Computed values

Task: estimate the HISS result for Sn on Ga's site next to a vacancy of Ga in wurtzite GaN (P63mc) (net spin 3 μB at charge +1 and 2 μB at charge 0) (remark: the spin is unsure; such values missed their lab check).
Answer: E<sub>rel</sub> (q = +1, from the q = 0 geometry) 0.73 eV, Huang–Rhys factor in charge state +1, starting from the geometry of charge state 0 18, energy of the effective phonon mode at charge +1, 1D configuration coordinate for the +1/0 transition 35 meV, E<sub>rel</sub> (q = 0, from the q = +1 geometry) 0.75 eV, Huang–Rhys factor in charge state 0, starting from the geometry of charge state +1 18 and energy of the effective phonon mode at charge 0, 1D configuration coordinate for the +1/0 transition 36 meV

Task: estimate the HISS result for Al on Si's site next to Au on Si's site in diamond cubic Si (Fd-3m) (net spin 1 μB at charge -1 and 0 μB at charge -2) (remark: such values missed their lab check).
Answer: E<sub>rel</sub> (q = -1, from the q = -2 geometry) 0.16 eV, Huang–Rhys factor in charge state -1, starting from the geometry of charge state -2 9.7, energy of the effective phonon mode at charge -1, 1D configuration coordinate for the -1/-2 transition 16 meV, E<sub>rel</sub> (q = -2, from the q = -1 geometry) 0.15 eV, Huang–Rhys factor in charge state -2, starting from the geometry of charge state -1 9.5 and energy of the effective phonon mode at charge -2, 1D configuration coordinate for the -1/-2 transition 16 meV

Task: estimate the DD-r2SCAN result for Os on Si's site in beta-Si3N4 (P63/m) (net spin 1 μB at charge -1 and 0 μB at charge -2, in a metastable form at charge -1) (remark: one charge is never the lowest (negative U); the spin is unsure; such values missed their lab check).
Answer: E<sub>rel</sub> (q = -1, from the q = -2 geometry) 0.81 eV, Huang–Rhys factor in charge state -1, starting from the geometry of charge state -2 22, energy of the effective phonon mode at charge -1, 1D configuration coordinate for the -1/-2 transition 30 meV, E<sub>rel</sub> (q = -2, from the q = -1 geometry) 0.86 eV, Huang–Rhys factor in charge state -2, starting from the geometry of charge state -1 23 and energy of the effective phonon mode at charge -2, 1D configuration coordinate for the -1/-2 transition 31 meV

Task: estimate the hybrid DFT (HSE06) result for Na on Hf's site in monoclinic HfO2 (P21/c) (net spin 3 μB at charge +2 and 2 μB at charge +1) (remark: the spin is unsure; the same atoms are lower as another defect; from an extrapolated curve; such values missed their lab check).
Answer: E<sub>rel</sub> (q = +2, from the q = +1 geometry) 1.05 eV and Huang–Rhys factor in charge state +2, starting from the geometry of charge state +1 32

Task: estimate the HISS result for Ru on Zr's site in monoclinic ZrO2 (P21/c) (net spin 1 μB at charge -3 and 0 μB at charge -4, in a metastable form at charge -4) (remark: one charge is never the lowest (negative U); it has rearranged away from the named sites; such values missed their lab check).
Answer: E<sub>rel</sub> (q = -3, from the q = -4 geometry) 0.99 eV, Huang–Rhys factor in charge state -3, starting from the geometry of charge state -4 33, energy of the effective phonon mode at charge -3, 1D configuration coordinate for the -3/-4 transition 24 meV, E<sub>rel</sub> (q = -4, from the q = -3 geometry) 0.96 eV, Huang–Rhys factor in charge state -4, starting from the geometry of charge state -3 29 and energy of the effective phonon mode at charge -4, 1D configuration coordinate for the -3/-4 transition 26 meV

Task: estimate the DFT (r2SCAN) result for Ge on Si's site in α-quartz SiO2 (P3221) (net spin 0 μB at charge 0 and 1 μB at charge -1) (remark: the same atoms are lower as another defect; such values missed their lab check).
Answer: E<sub>rel</sub> (q = 0, from the q = -1 geometry) 2.68 eV

Task: estimate the DD-r2SCAN result for substitutional boron on the silicon site paired with the carbon vacancy in 4H-SiC (at the hexagonal C site and the quasi-cubic Si site, total magnetic moment 0 μB (charge +1) and 1 μB (charge 0), metastable state of charge +1) (remark: such values missed their lab check).
Answer: E<sub>rel</sub> (q = +1, from the q = 0 geometry) 0.52 eV, Huang–Rhys factor in charge state +1, starting from the geometry of charge state 0 11, energy of the effective phonon mode at charge +1, 1D configuration coordinate for the +1/0 transition 40 meV, E<sub>rel</sub> (q = 0, from the q = +1 geometry) 0.47 eV, Huang–Rhys factor in charge state 0, starting from the geometry of charge state +1 10 and energy of the effective phonon mode at charge 0, 1D configuration coordinate for the +1/0 transition 40 meV

Task: estimate the hybrid DFT (HSE06) result for the antimony–vacancy pair in diamond-cubic Ge (Fd-3m) (overall spin moment 1 μB when the defect charge is -2, 0 μB when it is -3) (remark: less sure for a partly filled level; depends on the cell's size; such values missed their lab check).
Answer: E<sub>rel</sub> (q = -2, from the q = -3 geometry) 0.04 eV, Huang–Rhys factor in charge state -2, starting from the geometry of charge state -3 3.3, energy of the effective phonon mode at charge -2, 1D configuration coordinate for the -2/-3 transition 13 meV, E<sub>rel</sub> (q = -3, from the q = -2 geometry) 0.05 eV, Huang–Rhys factor in charge state -3, starting from the geometry of charge state -2 3.6 and energy of the effective phonon mode at charge -3, 1D configuration coordinate for the -2/-3 transition 14 meV

Q: What does hybrid DFT (HSE06) give for substitutional nitrogen on the oxygen site in beta-Ga<sub>2</sub>O<sub>3</sub> (C2/m) (4-fold Ga-coordinated O site, mean distance 2.01 Å, total magnetic moment 1 μB for q = 0 and 0 μB for q = -1, metastable configuration for q = 0) (remark: such values missed their lab check)?
A: The E<sub>rel</sub> (q = 0, from the q = -1 geometry) is 1.20 eV, the Huang–Rhys factor in charge state 0, starting from the geometry of charge state -1 is 35, the energy of the effective phonon mode at charge 0, 1D configuration coordinate for the 0/-1 transition is 28 meV, the E<sub>rel</sub> (q = -1, from the q = 0 geometry) is 1.57 eV, the Huang–Rhys factor in charge state -1, starting from the geometry of charge state 0 is 35 and the energy of the effective phonon mode at charge -1, 1D configuration coordinate for the 0/-1 transition is 41 meV.

Task: estimate the DFT (r2SCAN) result for the oxygen vacancy in zircon-type HfSiO<sub>4</sub> (overall spin moment 0 μB when the defect charge is 0, 1 μB when it is -1) (remark: one charge is never the lowest (negative U); such values missed their lab check).
Answer: E<sub>rel</sub> (q = 0, from the q = -1 geometry) 1.53 eV, Huang–Rhys factor in charge state 0, starting from the geometry of charge state -1 61, energy of the effective phonon mode at charge 0, 1D configuration coordinate for the 0/-1 transition 21 meV, energy of the effective phonon mode at charge -1, 1D configuration coordinate for the 0/-1 transition 17 meV and 0 K emission peak width (FWHM) for capture of a VBM hole by the -1 charge state 0.53 eV

Task: estimate the hybrid DFT (HSE06) result for a hydrogen interstitial defect in Si<sub>2</sub>N<sub>2</sub>O (Cmc2<sub>1</sub>) (overall spin moment 1 μB when the defect charge is 0, 0 μB when it is -1) (remark: one charge is never the lowest (negative U); such values missed their lab check).
Answer: E<sub>rel</sub> (q = 0, from the q = -1 geometry) 2.30 eV and E<sub>rel</sub> (q = -1, from the q = 0 geometry) 2.45 eV

Task: estimate the DFT (r2SCAN) result for Sn on In's site next to a vacancy of O in InGaZnO4 (P2/m) (with its cations ordered, on the In site with 6 O neighbours at a mean 2.19 Å and the O site with 1 Ga + 3 In neighbours at a mean 2.15 Å, net spin 0 μB at charge +3 and 1 μB at charge +2, in a metastable form at charge +2) (remark: one charge is never the lowest (negative U); the pair isn't bound at some charges; such values missed their lab check).
Answer: E<sub>rel</sub> (q = +3, from the q = +2 geometry) 0.91 eV

Q: What does HISS give for a vacancy of In in CuAu-I ordered InGaAs2 (P-4m2) (net spin 1 μB at charge 0 and 2 μB at charge -1) (remark: from an extrapolated curve; such values missed their lab check)?
A: The E<sub>rel</sub> (q = 0, from the q = -1 geometry) is 0.15 eV.

Task: estimate the DD-r2SCAN result for nitrogen on the aluminum site in wurtzite AlN (P6<sub>3</sub>mc) (overall spin moment 1 μB when the defect charge is +1, 0 μB when it is 0) (remark: such values missed their lab check).
Answer: E<sub>rel</sub> (q = +1, from the q = 0 geometry) 1.59 eV, Huang–Rhys factor in charge state +1, starting from the geometry of charge state 0 24, energy of the effective phonon mode at charge +1, 1D configuration coordinate for the +1/0 transition 61 meV, E<sub>rel</sub> (q = 0, from the q = +1 geometry) 1.02 eV, Huang–Rhys factor in charge state 0, starting from the geometry of charge state +1 13 and energy of the effective phonon mode at charge 0, 1D configuration coordinate for the +1/0 transition 71 meV

Task: estimate the DFT (r2SCAN) result for substitutional platinum on the hafnium site in HfZrO<sub>4</sub> (Pc) (overall spin moment 1 μB when the defect charge is +1, 0 μB when it is 0) (remark: from an extrapolated curve; such values missed their lab check).
Answer: E<sub>rel</sub> (q = +1, from the q = 0 geometry) 0.71 eV and Huang–Rhys factor in charge state +1, starting from the geometry of charge state 0 16

Task: estimate the hybrid DFT (HSE06) result for substitutional rhodium on the silicon site in zinc blende SiGe (atomically ordered alloy, net magnetization 1 μB/cell (q = 0), 0 μB/cell (q = -1)) (remark: the same atoms are lower as another defect; such values missed their lab check).
Answer: E<sub>rel</sub> (q = 0, from the q = -1 geometry) 0.20 eV, Huang–Rhys factor in charge state 0, starting from the geometry of charge state -1 15, energy of the effective phonon mode at charge 0, 1D configuration coordinate for the 0/-1 transition 13 meV, E<sub>rel</sub> (q = -1, from the q = 0 geometry) 0.19 eV, Huang–Rhys factor in charge state -1, starting from the geometry of charge state 0 15 and energy of the effective phonon mode at charge -1, 1D configuration coordinate for the 0/-1 transition 13 meV

Task: estimate the DD-r2SCAN result for substitutional gold on the gallium site in cubic GaP (overall spin moment 2 μB when the defect charge is 0, 1 μB when it is -1) (remark: the spin is unsure; such values missed their lab check).
Answer: E<sub>rel</sub> (q = 0, from the q = -1 geometry) 0.14 eV, Huang–Rhys factor in charge state 0, starting from the geometry of charge state -1 8.8, energy of the effective phonon mode at charge 0, 1D configuration coordinate for the 0/-1 transition 14 meV, E<sub>rel</sub> (q = -1, from the q = 0 geometry) 0.14 eV, Huang–Rhys factor in charge state -1, starting from the geometry of charge state 0 8.9 and energy of the effective phonon mode at charge -1, 1D configuration coordinate for the 0/-1 transition 14 meV

Q: What does DD-r2SCAN give for As on Ga's site in zinc-blende GaAs (F-43m) (net spin 0 μB at charge +2 and 1 μB at charge +1) (remark: such values missed their lab check)?
A: The E<sub>rel</sub> (q = +2, from the q = +1 geometry) is 0.16 eV, the Huang–Rhys factor in charge state +2, starting from the geometry of charge state +1 is 7.7, the energy of the effective phonon mode at charge +2, 1D configuration coordinate for the +2/+1 transition is 20 meV, the E<sub>rel</sub> (q = +1, from the q = +2 geometry) is 0.17 eV, the Huang–Rhys factor in charge state +1, starting from the geometry of charge state +2 is 8.1 and the energy of the effective phonon mode at charge +1, 1D configuration coordinate for the +2/+1 transition is 20 meV.